Calculated properties

Compound & Symmetry & Case & Method & Remark & Result \\
\hline
[In(NH2OH)3(H2O)3]3+ in water & - & octahedral, singlet, ligand bound by 3 O on N, protonated at amine N ×3; ligand, in any protonation state: hydroxylamine & B3LYP-D4/C-PCM with 12 explicit outer waters & - & mean bond length from In to the ligand's O on N 2.197 Å; d_avg(In–OH₂) 2.200 angstrom; number of hydrogen bonds accepted from the solute by outer-shell water molecules 10; number of hydrogen bonds accepted from outer-sphere water molecules 4 \\
gaseous Al(OEt)2 & - & name: diethoxoaluminium & ωB97M-V//ωB97X-D3(BJ) & - & Al 3s component of the MO hosting the attached electron after geometry relaxation of the anion 50 %; Al 3p component of the MO hosting the attached electron after geometry relaxation of the anion 28 %; O 2p component of the MO hosting the attached electron after geometry relaxation of the anion 10 %; excess-electron MO fraction outside the free atoms' occupied AO shells (optimized anion) 5 %; √⟨r²⟩ of the excess-electron orbital at the anion's equilibrium structure 1.9 angstrom \\
amorphous InGaZnO4 quenched at 270 K/ps & - & In atom (bonded to 6 O; 3.53 Å from the defect) at an O vacancy holding two H (charge 0; as two H on metals; the missing O was bonded to 2 In, 1 Ga and 1 Zn; nearest metals Ga at 1.8 Å, In at 2.2 Å, In at 2.3 Å, Zn at 2.3 Å and In at 3.6 Å) & DFT-r2SCAN & not checked against measurements; a learned potential made the glass; with the core hole its sign may differ & In 1s XPS binding energy shift (initial-state approximation) referenced to the mean of all In sites in the defect-free film -0.24 eV; In 1s binding energy shift without final-state effects, relative to the same atom in the absence of the defect 0.01 eV \\
gaseous Li(O2CH)⁻ & - & doublet, anion of: (formato)lithium & ωB97X-D3(BJ) & more diffuse functions might bind the anion more & ZPVE 0.638 eV; min. harmonic vib. freq. 226 cm⁻¹; highest vibrational frequency in the harmonic approximation 2936 cm⁻¹ \\
gas-phase reaction CH3C(NH)NH2 → CH3CN + NH3 & - & - & r2SCAN+rVV10//PBE0-D3(BJ) & not checked against measurements & molar enthalpy of reaction at 298 K 51.7 kJ/mol \\
TiN(111)/orthorhombic Hf0.5Zr0.5O2/TiN(111) stack with 5.6 additional O atoms per nm² & - & O atom (bonded to 1 Ti at 1.92 Å and 2 Zr at 2.01 to 2.07 Å; 1.9 Å into the orthorhombic Hf0.5Zr0.5O2 from the electrode's outer plane that the polarization points away from) in a stack & r2SCAN ΔSCF & atoms' shifts narrowly missed their lab check; one small model of the interface; the oxide has a head-to-head domain wall; the oxide's binding energies are probably too high & oxygen 1s photoelectron binding energy E_b below the Fermi level, calibrated to one experimental reference line 530.33 eV \\
neutral Sr atom interacting with a neutral Bi atom in vacuum & - & lowest electronic state found, head-on collision, by centre-of-mass energy & scalar-relativistic PBE0 & not checked against measurements; lacks spin-orbit coupling, which matters here & minimum interatomic separation R_min in a collision at 1 eV 2.399 angstrom; minimum interatomic separation R_min in a collision at 3 eV 2.203 angstrom; minimum interatomic separation R_min in a collision at 10 eV 1.915 angstrom; minimum interatomic separation R_min in a collision at 30 eV 1.612 angstrom; minimum interatomic separation R_min in a collision at 100 eV 1.279 angstrom \\
the gas-phase dissociative electron attachment e⁻ + SiH2FI → SiH2F + I⁻ & - & - & B2GP-PLYP-D3(BJ)//ωB97X-D3(BJ) & not checked against measurements & 0 K thermochemical limit for the reaction 0.34 eV \\
Ir(111) whose terrace holds 3.9 F atoms per nm² & - & etch step *IrF4 + *F → IrF5(g) (the Ir is an adatom, and takes F from the terrace), 1.02 nm² cell & rev-vdW-DF2//r2SCAN+rVV10 & not checked against measurements & E_a 0.71 eV; activation energy of the reverse reaction, measured from the adsorbed products 0.43 eV \\
reaction SiOF(OH)(g) + e⁻ → SiF(OH)⁺(g) + O(g) + 2e⁻ & - & - & B2GP-PLYP-D3(BJ)//ωB97X-D3(BJ) & not checked against measurements & 0 K thermochemical limit for the reaction 15.25 eV \\
calcium- and titanium-codoped wurtzite AlN, with 16.7% and 16.7% of cation sites occupied, respectively & - & stress-free, one quasi-random Al32Ca8Ti8N48 cell, lowest unconstrained path found for polarization reversal in 48 formula units & DFT-r2SCAN & not checked against measurements & polarisation switching barrier 59.9 meV per formula unit \\
Cu & Fm-3m & Se_Cu at the (111) intrinsic stacking fault & DFT-r2SCAN & not checked against measurements & ΔE_seg (site adjacent to the fault plane, nearest position, negative = segregation favored) -0.149 eV \\